{"formula": "low quartz (SiO2)", "case": "Cr(Si), charge -2, spin 2, about C2 symmetry, nucleus: O with 2 Si at 1.59 to 1.64 Å, 4.34 Å from the atom with the most spin, mean of 2 alike", "xc": "PBEsol on HSE06 geometries", "¹⁷O isotropic hyperfine coupling constant [MHz]": -1.17, "A_dip(¹⁷O) (A∥ = A_iso + 2A_dip) [MHz]": -0.17, "nuclear quadrupole coupling constant of ¹⁷O [MHz]": -4.54, "integrated spin magnetization in the atom's Voronoi volume [electrons]": 0.003}
{"formula": "monoclinic HfO2", "sg": "P21/c, #14", "case": "Sn(Hf), charge +1, spin 1/2, about C1 symmetry, nucleus: O with 3 Hf at 2.03 to 2.16 Å, 2.82 Å from the atom with the most spin", "xc": "r2SCAN on HSE06 geometries", "remark": "in a test radical the isotropic part was over 25% off the all-electron value", "¹⁷O isotropic hyperfine coupling constant [MHz]": -10.0, "A_dip(¹⁷O) (A∥ = A_iso + 2A_dip) [MHz]": -11.3}